formula; space group; theory; result
orthorhombic RbSrPO4; Pnma, No. 62; r2SCAN+SOC; "spin-splitting energy ΔE (VB) 0.00 meV; valence-band spin-splitting strength αv 0.00 eV Å; conduction-electron spin splitting 0.00 meV; coefficient α of the linear-in-k spin splitting in the conduction band 0.00 eV Å"
K6Po2Se; Immm; r2SCAN+SOC; "spin-splitting energy ΔE (VB) 0.00 meV; valence-band spin-splitting strength αv 0.00 eV Å; conduction-electron spin splitting 0.00 meV; coefficient α of the linear-in-k spin splitting in the conduction band 0.00 eV Å"
Mg2TeI2; R-3m; r2SCAN+SOC; "spin-splitting energy ΔE (VB) 0.00 meV; valence-band spin-splitting strength αv 0.00 eV Å; conduction-electron spin splitting 0.00 meV; coefficient α of the linear-in-k spin splitting in the conduction band 0.00 eV Å"
CsRb2Tl3Cl6; C2/m; r2SCAN+SOC; "spin-splitting energy ΔE (VB) 0.00 meV; valence-band spin-splitting strength αv 0.00 eV Å; conduction-electron spin splitting 0.00 meV; coefficient α of the linear-in-k spin splitting in the conduction band 0.00 eV Å"
β-OsP4; -; r2SCAN+SOC; "spin-splitting energy ΔE (VB) 0.00 meV; valence-band spin-splitting strength αv 0.00 eV Å; conduction-electron spin splitting 0.00 meV; coefficient α of the linear-in-k spin splitting in the conduction band 0.00 eV Å"
monoclinic K2Y2HfSe6; C2/m, No. 12; r2SCAN+SOC; "spin-splitting energy ΔE (VB) 0.00 meV; valence-band spin-splitting strength αv 0.00 eV Å; conduction-electron spin splitting 0.00 meV; coefficient α of the linear-in-k spin splitting in the conduction band 0.00 eV Å"
orthorhombic Rb4IBr3; Cmmm, No. 65; r2SCAN+SOC; "spin-splitting energy ΔE (VB) 0.00 meV; valence-band spin-splitting strength αv 0.00 eV Å; conduction-electron spin splitting 0.00 meV; coefficient α of the linear-in-k spin splitting in the conduction band 0.00 eV Å"
Tl2ReOCl5; I4mm; r2SCAN+SOC; "spin-splitting energy ΔE (VB) 0.00 meV; conduction-electron spin splitting 0.00 meV"
GeH4; P212121; r2SCAN+SOC; "spin-splitting energy ΔE (VB) 0.00 meV; conduction-electron spin splitting 0.00 meV"
monoclinic Ba2PaSb3; C2/m, No. 12; r2SCAN+SOC; "spin-splitting energy ΔE (VB) 0.00 meV; valence-band spin-splitting strength αv 0.00 eV Å; conduction-electron spin splitting 0.00 meV; coefficient α of the linear-in-k spin splitting in the conduction band 0.00 eV Å"
trigonal Rb2KRhCl6; P-3m1, No. 164; r2SCAN+SOC; "spin-splitting energy ΔE (VB) 0.00 meV; valence-band spin-splitting strength αv 0.00 eV Å; conduction-electron spin splitting 0.00 meV; coefficient α of the linear-in-k spin splitting in the conduction band 0.00 eV Å"
RbBa4Sb3O; I4/mcm; r2SCAN+SOC; "spin-splitting energy ΔE (VB) 0.00 meV; valence-band spin-splitting strength αv 0.00 eV Å; conduction-electron spin splitting 0.00 meV; coefficient α of the linear-in-k spin splitting in the conduction band 0.00 eV Å"
trigonal Ga2HfBr6; P-31m, No. 162; r2SCAN+SOC; "spin-splitting energy ΔE (VB) 0.00 meV; valence-band spin-splitting strength αv 0.00 eV Å; conduction-electron spin splitting 0.00 meV; coefficient α of the linear-in-k spin splitting in the conduction band 0.00 eV Å"
Cs2Hg3S4; Ibam; r2SCAN+SOC; "spin-splitting energy ΔE (VB) 0.00 meV; valence-band spin-splitting strength αv 0.00 eV Å; conduction-electron spin splitting 0.00 meV; coefficient α of the linear-in-k spin splitting in the conduction band 0.00 eV Å"
cubic BaY2O4; Fd-3m, No. 227; r2SCAN+SOC; "spin-splitting energy ΔE (VB) 0.00 meV; valence-band spin-splitting strength αv 0.00 eV Å; conduction-electron spin splitting 0.00 meV; coefficient α of the linear-in-k spin splitting in the conduction band 0.00 eV Å"
rhombohedral Bi6WO12; R-3, No. 148; r2SCAN+SOC; "spin-splitting energy ΔE (VB) 0.00 meV; valence-band spin-splitting strength αv 0.00 eV Å; conduction-electron spin splitting 0.00 meV; coefficient α of the linear-in-k spin splitting in the conduction band 0.00 eV Å"
ThSe3; P21/m; r2SCAN+SOC; "spin-splitting energy ΔE (VB) 0.00 meV; valence-band spin-splitting strength αv 0.00 eV Å; conduction-electron spin splitting 0.00 meV; coefficient α of the linear-in-k spin splitting in the conduction band 0.00 eV Å"
triclinic C7H9Cl3GaN; P-1, No. 2; r2SCAN+SOC; "spin-splitting energy ΔE (VB) 0.00 meV; valence-band spin-splitting strength αv 0.00 eV Å; conduction-electron spin splitting 0.00 meV; coefficient α of the linear-in-k spin splitting in the conduction band 0.00 eV Å"
MgSe2O6F2; P-3; r2SCAN+SOC; "spin-splitting energy ΔE (VB) 0.00 meV; valence-band spin-splitting strength αv 0.00 eV Å; conduction-electron spin splitting 0.00 meV; coefficient α of the linear-in-k spin splitting in the conduction band 0.00 eV Å"
KLa2GaO5; I4/mcm; r2SCAN+SOC; "spin-splitting energy ΔE (VB) 0.00 meV; valence-band spin-splitting strength αv 0.00 eV Å; conduction-electron spin splitting 0.00 meV; coefficient α of the linear-in-k spin splitting in the conduction band 0.00 eV Å"
rhombohedral RbK2Mg3H9; R-3m, No. 166; r2SCAN+SOC; "spin-splitting energy ΔE (VB) 0.00 meV; valence-band spin-splitting strength αv 0.00 eV Å; conduction-electron spin splitting 0.00 meV; coefficient α of the linear-in-k spin splitting in the conduction band 0.00 eV Å"
TlIn2NpO8; Cmmm; r2SCAN+SOC; "spin-splitting energy ΔE (VB) 0.00 meV; valence-band spin-splitting strength αv 0.00 eV Å; conduction-electron spin splitting 0.00 meV; coefficient α of the linear-in-k spin splitting in the conduction band 0.00 eV Å"
trigonal K3Ag2PdF9; P-3m1, No. 164; r2SCAN+SOC; "spin-splitting energy ΔE (VB) 0.00 meV; valence-band spin-splitting strength αv 0.00 eV Å; conduction-electron spin splitting 0.00 meV; coefficient α of the linear-in-k spin splitting in the conduction band 0.00 eV Å"
hexagonal CsYSe2; P63/mmc, No. 194; r2SCAN+SOC; "spin-splitting energy ΔE (VB) 0.00 meV; valence-band spin-splitting strength αv 0.00 eV Å; conduction-electron spin splitting 0.00 meV; coefficient α of the linear-in-k spin splitting in the conduction band 0.00 eV Å"